Calculated properties

an O vacancy with added 2 F near the interface of amorphous SiO2 on amorphous InGaZnO4 (3.3 Å into the amorphous InGaZnO4 from interface 1) was studied in HISS (remark: one site in one model; includes a wider rearrangement of the stack; a lower structure may be missing; not checked against measurements), where its energy of reaction for passivation, atoms referenced to F2 molecules, Fermi energy at midgap of a-InGaZnO4 (negative = exothermic) equals -4.71 eV and its ΔE_rxn for passivation from 2 HF releasing H2 (exothermic negative), at mid-gap EF of amorphous InGaZnO4 equals 1.37 eV.